Simulation summary

crystal & space group & case & functional & remark & result \\
\hline
pair of neutral Ta atoms in vacuum & - & lowest state found, E(AB) − E(A) − E(B) & scalar-relativistic r2SCAN & not checked against measurements & two-body interaction energy at 0.9 Å separation 433.6 eV; two-body interaction energy at 1 Å separation 254.4 eV \\
(Sr, Ta)-codoped t-ZrO2 (P42/nmc) with dopants on 3.12% and 6.25% of cation sites, respectively & - & zero pressure, one Zr29Ta2SrO64 SQS & DFT (PBEsol) & not checked against measurements & smallest of the three pseudocubic lattice parameters 5.076 Å; middle pseudocubic lattice parameter 5.091 Å; longest edge of the pseudocubic cell 5.186 Å \\
Ga–P bond cleavage in GaCl2(H2O)-PH2 (a cluster model of GaP) by HF in aqueous solution & - & extra explicit waters: 3, etchant: 1 M, path: new group binds to the metal first & ωB97M-V/SMD//B3LYP-D4 & this method missed its lab check; includes the metal's uptake of water; the metal may hold too few waters & G(reactant complex) − G(separated reactants) at 25 °C 7.2 kJ/mol; activation free energy ΔG‡ from the isolated reactants to TS1 at 25 °C (H transfer with formation of the Ga-F bond) 23.8 kJ/mol; G_rel of the 1st intermediate (intact bond, new metal-bound group other than H2O, T = 25 °C, referenced to separated reactants) 4.7 kJ/mol; G(TS2) − G(separated reactants) for H transfer at 25 °C 45.3 kJ/mol; free energy of intermediate 2, with the bond unbroken and a new non-aqua ligand on the metal centre, relative to the isolated reactants at 25 °C -5.9 kJ/mol; Gibbs free energy of the product complex relative to the separated reactants at 25 °C -20.2 kJ/mol \\
gas-phase reaction cyclo[CH(SiI3)CHCHCHCH] → cyclo[CH(SiI2)CHCHCHCH] + I & - & - & RPBE//PBE0-D3(BJ) & not checked against measurements & heat of reaction, ΔH, at 298 K 239.0 kJ/mol \\
wurtzite GaN & P6_3mc, #186 & antisite N on the Ga sublattice (N_Ga), charge -1, spin 1/2, about Cs symmetry, nucleus: N with 3 Ga at 1.85 to 1.86 Å, 2.65 Å from the atom with the most spin & HSE06 hybrid DFT & - & principal component of A(¹⁴N) with the smallest absolute value 10.6 MHz; nitrogen-14 hyperfine interaction tensor eigenvalue with the middle absolute value 10.6 MHz; largest-magnitude principal value of the ¹⁴N hyperfine tensor 19.1 MHz; core-polarization correction to the ¹⁴N Fermi-contact hyperfine coupling -2.55 MHz \\
isolated neutral V–Cu atom pair & - & lowest state found, E(AB) − E(A) − E(B) & scalar-relativistic CCSD(T) & not checked against measurements & two-body interaction energy at 0.6 Å separation 584.8 eV; two-body interaction energy at 0.7 Å separation 326.0 eV; two-body interaction energy at 0.8 Å separation 193.5 eV; two-body interaction energy at 0.9 Å separation 118.5 eV; two-body interaction energy at 1 Å separation 73.09 eV; two-body interaction energy at 1.4 Å separation 10.51 eV \\
substitutional Ti on Si sites at the (101) twin boundary of C54-TiSi2 & - & one antisite atom per 0.80 nm², with a the shortest axis and c the longest & r2SCAN meta-GGA & not checked against measurements & solute segregation energy to the energetically preferred site from a substitutional site in bulk TiSi2 (negative if bound) -0.68 eV \\
AsH3 adsorbed on hydroxylated rutile SnO2(110), with 4.7 terminal OH and 4.7 bridging OH per nm² & - & 0.78 intact molecules per nm² & RPBE-D3//r2SCAN+rVV10 & not checked against measurements; depends on the slab's thickness & adsorption energy (negative if bound) -0.25 eV \\
Σ3 (112)[1-10] symmetric tilt grain boundary in rock-salt TaC & - & - & DFT (PBEsol) & not checked against measurements & grain-boundary energy, γ_GB 2.278 J/m2 \\
process TiH2Cl(g) + e⁻ → TiH2⁺(g, rearranged) + Cl(g) + 2e⁻ & - & - & CCSD(T)//ωB97X-D3(BJ) & not checked against measurements & thermochemical threshold E_th(0 K) 11.95 eV \\
octafluorocyclobutane adsorbed on 4H-SiC(0001), with one OH on each top Si atom & - & 1.02 intact molecules per nm² & r2SCAN+rVV10 & an idealized termination & surface preparation energy (distortion to the adsorption geometry) 0.01 eV; deformation energy of the adsorbate 0.01 eV; interaction energy of adsorbate and substrate frozen in their adsorbed geometries -0.41 eV; adsorption energy contribution from nonlocal vdW correlation -0.27 eV \\
ionizing electron–P(NH2)3 collision in the gas phase that yields the P(NH2)2 cation, a neutral NH2 fragment and 2 free electrons & - & - & ωB97M-V//ωB97X-D3(BJ) & not checked against measurements & thermochemical threshold E_th(0 K) 9.46 eV \\
Mo(110), with half a layer of O in threefold hollows (2×1) & - & Hf atom (in C6H18HfN3; bonded to 3 N, and to 2 O of the surface) of reacted Hf(NMe2)4 (split into C6H18HfN3 (on Mo and O) and C2H6N (on Mo)), coverage 0.89 per nm² & r2SCAN on r2SCAN+rVV10 geometries & other products may be lower & ground-state q_Bader(Hf) 2.39 e; Bader atomic charge q(Hf) in the core-hole final state, hole charge counted 2.32 e; increase in the adsorbate's Bader electron population with the core hole (an overestimate of the charge transfer) 0.79 \\
borophosphosilicate glass (BPSG) with 3 B and 2 P atoms per 14 Si atoms (Si28B6P4O75 cell) & - & reaction Si-O + H2O → Si-OH + H-O of one molecule with one Si-O bond, one representative site, d(Si–O) = 1.62 Å, ∠Si–O–Si = 143°, attacked Si bound to 4 O, leaving O to 2 Si & rev-vdW-DF2 on r2SCAN+rVV10 geometries & not checked against measurements; the glass is a bond-switching model & energy of the pre-reaction complex relative to the gas-phase molecule and the bare glass -0.19 eV \\
dissociation of adsorbed COH into adsorbed CO and an adsorbed H atom on Si-terminated MnP-type RhSi(011) (axes b < a < c) & - & - & r2SCAN+rVV10//rev-vdW-DF2 & not checked against measurements & energy of reaction with all species adsorbed separately -1.40 eV \\
an adlayer of TaCp on Al-terminated Al3Ta(110) & - & 1.86 nm² cell & rev-vdW-DF2 & at best metastable in rev-vdW-DF2; a forced packing, past saturation & eΦ at an adsorbate coverage of 4.8 per nm² 3.11 eV; mean Bader partial charge summed over each adsorbate, at 4.8 adsorbates per square nanometer -0.27 e \\
otherwise H-saturated Ge(110) & - & reaction Si2H5* → SiH* + SiH4(g) (elimination from an adsorbed fragment; the group's SiH3 leaves with one of its own H atoms) at two bonded surface atoms (Ge-Si2H5 and Ge-H), surface supercell of 1.36 nm² & transition-state theory on rev-vdW-DF2//r2SCAN+rVV10 & not checked against measurements; the products lie above the transition state & log10 k (k in s⁻¹) at 300 °C -0.2; log10 k (k in s⁻¹) at 400 °C 1.8; log10 k (k in s⁻¹) at 500 °C 3.3 \\
reaction ScHCl2(g) + e⁻ → ScHCl⁻(g) + Cl(g) & - & - & ωB97M-V//ωB97X-D3(BJ) & not checked against measurements; spin-contaminated & thermochemical threshold E_th(0 K) 4.16 eV \\
Si42C10O64 model of amorphous silicon oxycarbide containing 9 at.% carbon and no hydrogen & - & one Xe atom & rev-vdW-DF2 on r2SCAN+rVV10 geometries & not checked against measurements; the glass is a bond-switching model & energy of solution at the energetically preferred site (w.r.t. the free gas, negative means bound, median of 5 model cells) -0.40 eV \\
wurtzite ZnO doped with 25% Cd on the cation sites & - & (0001) monodomain film, in-plane biaxial strain +1%, a single quasi-random Zn36Cd12O48 configuration & r2SCAN+rVV10 & this method missed its lab check & piezoelectric charge constant d33,f of a clamped film, perpendicular to the film plane 9.76 pm/V \\
gas-phase dissociative electron attachment e⁻ + SiH(NHtBu) → SiH + NHtBu⁻ & - & - & CCSD(T)//ωB97X-D3(BJ) & not checked against measurements & thermochemical threshold E_th(0 K) 3.53 eV \\
gaseous PbF4 & - & name: lead tetrafluoride & ωB97M-V//ωB97X-D3(BJ) & not checked against measurements & VIE 14.81 eV; first adiabatic ionization energy 13.53 eV; vertical EA 3.22 eV; EA_adiab 4.01 eV; VDE of the anion 4.83 eV \\
isolated neutral Si–Xe atom pair & - & lowest electronic state found, unrestricted calculation & scalar-relativistic r2SCAN & - & expectation value of S² at a separation of 2 Å 2.02; expectation value of S² at a separation of 2.2 Å 2.02; expectation value of S² at a separation of 2.4 Å 2.02; expectation value of S² at a separation of 2.6 Å 2.02; expectation value of S² at a separation of 2.8 Å 2.01 \\
gas-phase dissociative ionization e⁻ + tBuF → tBu⁺ + F + 2 e⁻ & - & parent molecule: tert-butyl fluoride & PBE0-D3(BJ)//ωB97X-D3(BJ) & - & thermochemical threshold E_th(0 K) 11.49 eV \\